First-principles data

Within PBEsol+DMFT, tetragonal Fe2CoAlC in #123 is found to have a largest long-lived d-shell local moment in the paramagnetic state of 0.638 μB, a maximum short-time (τ = 0) d-shell moment of 1.816 μB and a ratio of the quasiparticle effective mass to the band mass of 1.859.